First-principles data

Crystal	Case	Method	Remark	Ru 3d5/2 core-level binding energy (CLBE, Fermi-level reference, aligned to one measured peak) [eV]	Ru 3d5/2 core-level shift with respect to the substrate line [eV]
(2×2)-O/Ru(0001) (0.25 ML, hcp hollow)	surface Ru atom (bonded to 9 Ru, and to S of the adsorbate; 1.2 Å below the adsorbate-free surface's top heavy atom) beside intact adsorbed thiophene, coverage 0.99 per nm²	RPBE ΔSCF on r2SCAN+rVV10 geometries	its lab check passed, but had no case like this; partly dissociated, with a bond stretched by over 18%; a bond of the surface opens	279.87	-0.13